Formula  Space group  System  Functional  Remark  Result
β-trisilicon tetranitride  -  Os-for-Si substitution, net spin 1 μB at charge +1 and 0 μB at charge 0  HSE06  such values missed their lab check  lattice relaxation energy in charge state +1, starting from the relaxed structure of charge state 0 0.67 eV; HR factor, q = +1, starting at the q = 0 geometry 14; ħΩ (charge +1, +1/0 configuration coordinate) 37 meV; lattice relaxation energy in charge state 0, starting from the relaxed structure of charge state +1 0.69 eV; HR factor, q = 0, starting at the q = +1 geometry 14; ħΩ (charge 0, +1/0 configuration coordinate) 39 meV
α-quartz SiO2  P3221  Pd on Si's site, net spin 1 μB at charge -1 and 0 μB at charge -2, in a metastable form at charge -1  DD-r2SCAN  a lower state was found; such values missed their lab check  lattice relaxation energy in charge state -1, starting from the relaxed structure of charge state -2 1.26 eV; HR factor, q = -1, starting at the q = -2 geometry 50; ħΩ (charge -1, -1/-2 configuration coordinate) 19 meV; lattice relaxation energy in charge state -2, starting from the relaxed structure of charge state -1 1.30 eV; HR factor, q = -2, starting at the q = -1 geometry 40; ħΩ (charge -2, -1/-2 configuration coordinate) 26 meV
monoclinic HfO2  P21/c  Co on Hf's site, net spin 3 μB at charge +2 and 2 μB at charge +1, in a metastable form at charge +1  r²SCAN  the same atoms are lower as another defect; the spin is unsure; one charge would lose its carrier to a band; from an extrapolated curve; such values missed their lab check  lattice relaxation energy in charge state +2, starting from the relaxed structure of charge state +1 0.54 eV; HR factor, q = +2, starting at the q = +1 geometry 15
diamond cubic elemental silicon  Fd3̄m  substitutional Sc, net spin 0 μB at charge +1 and 1 μB at charge 0, in a metastable form at charge +1  HISS  from an extrapolated curve; such values missed their lab check  lattice relaxation energy in charge state +1, starting from the relaxed structure of charge state 0 0.25 eV; HR factor, q = +1, starting at the q = 0 geometry 18
4H-carborundum  -  Cl-for-C substitution next to a missing C atom, on the hexagonal site of C and the hexagonal site of C, net spin 1 μB at charge 0 and 0 μB at charge -1  HISS  such values missed their lab check  lattice relaxation energy in charge state 0, starting from the relaxed structure of charge state -1 0.64 eV; HR factor, q = 0, starting at the q = -1 geometry 9.6; ħΩ (charge 0, 0/-1 configuration coordinate) 62 meV; lattice relaxation energy in charge state -1, starting from the relaxed structure of charge state 0 0.50 eV; HR factor, q = -1, starting at the q = 0 geometry 7.2; ħΩ (charge -1, 0/-1 configuration coordinate) 64 meV